{"formula": "CsAg2VSeS3", "sg": "Pna21", "xc": "r2SCAN+rVV10", "E_hull (compound itself excluded from the hull) [meV atom⁻¹]": 28}
{"formula": "Ir₂TlAs₂", "sg": "I4/mmm, No. 139", "xc": "r2SCAN", "remark": "with spin-orbit coupling", "E_hull (compound itself excluded from the hull) [meV atom⁻¹]": 127}